First-principles data

Experiment gives unstrained AlP (zincblende, F-43m) a zone-centre TO phonon of 54.5 meV. Calculations on cubic aluminum phosphide [F-43m] (in the unit cell of AlAs) with DFT-LDA (remark: without LO-TO splitting) yield a highest Γ-point phonon frequency of 385 cm⁻¹.

With GGA-PBEsol, we obtain for trigonal ordered Mg0.5Zn0.5Te [P3m1] (+4.5% biaxial strain in (11-20), no Poisson relaxation) a calculated lowest direct bandgap of 0.888 eV.

With MACE-MPA-0+D3(BJ) (machine-learned potential), we obtain for Janus SnSSe [P3m1] (under 3 GPa pressure) a cell volume per atom of 22.0 Å3/atom.

With r²SCAN+rVV10, we obtain for ScInSe2Te [R3m] (remark: doubtful: it includes the strain energy of another functional's geometry) a formation enthalpy of -1.13 eV/atom.

In experiments on ScSe (Fm-3m), a = 5.398 Å (NaCl type, 298 K). With GGA-PBE, we obtain for rock-salt scandium monoselenide a unit-cell edge length a of 5.481 Å, a mass density of 5.000 g/cm3, a ⟨d_NN⟩ of 2.740 Å, a min. Se–1NN distance of 2.740 Å and a longest Se–X distance (X = first-shell neighbor) of 2.740 Å.

With GGA-PBE, we obtain for rhombohedral ZnMnTe2 [R-3m] (+2.4% strain along [0001], no Poisson relaxation) a magnetic moment of 0.96 Bohr magnetons per atom.

Calculations on rhombohedral Cr2ZrHf2N5 [R3m] with MACE-MPA-0 (machine-learned potential) yield a Hill shear modulus of 114.1 GPa, an isotropic Young's modulus in the Voigt–Reuss–Hill (VRH) scheme of 293.0 GPa, a C11 of 390.2 GPa, a C12 of 163.9 GPa, a C13 of 151.7 GPa and a C33 of 332.6 GPa.

Calculations on rhombohedral Mo2CSi [R-3m] with revTPSS (remark: doubtful: it includes the strain energy of another functional's geometry) yield a formation enthalpy of -0.16 eV/atom.

With DFT-LDA, we obtain for hexagonal close-packed vanadium (remark: without LO-TO splitting) a highest Γ-point phonon frequency of 341 cm⁻¹.

With GGA-PBE, we obtain for SnSi7 [R3] a cell volume per atom of 19.9 Å3/atom.

Calculations on tetragonal PtLa2O4 [I4/mmm] with GGA-PBEsol (remark: doubtful) yield an average DOS within approximately ±0.2 eV of the Fermi level of 0.163 states/eV per atom.

With WC, we obtain for orthorhombic TiWGe2 [Pmm2] an average DOS within approximately ±0.2 eV of the Fermi level of 0.421 states/eV per atom and a mean carrier speed at the Fermi energy of 5.655 10⁵ m/s.

Calculations on SiGe7 [Pmm2] (+0.75% shear strain between [100] and [010]) with MACE-MPA-0 (machine-learned potential) (remark: without LO-TO splitting) yield a highest Γ-point phonon frequency of 346 cm⁻¹.

Calculations on LaPb3 [Pm-3m] (on the lattice of LaSn3) with PET-OMAD-S (machine-learned potential) yield a Hill shear modulus of 10.99 GPa, an isotropic Young's modulus in the Voigt–Reuss–Hill (VRH) scheme of 31.46 GPa, a C11 of 77.45 GPa, a C12 of 76.31 GPa, a C44 of 33.93 GPa and an isotropic Poisson ratio (VRH) of 0.432.

When PtCo (CuAuI type, P4/mmm) is measured, the ordered moment is 1.6 μB (for Co, ordered). With PW91, we obtain for cubic PtCo [Pm-3m] an average DOS within approximately ±0.2 eV of the Fermi level of 1.645 states/eV per atom, a mean carrier speed at the Fermi energy of 2.515 10⁵ m/s, a spin polarization around the Fermi energy of -85.91 % and a highest spin magnetic moment among all atomic sites of 1.938 μ_B.

Calculations on monoclinic ordered Sn0.5Ge0.25Si0.25 [Pm] with DFT-LDA yield an average DOS within approximately ±0.4 eV of the Fermi level of 0.064 states/eV per atom.